First-principles data

Al13Ca3Gd9N4O44Si7 (C2) was studied in r2SCAN, where its Young's modulus equals 273 GPa.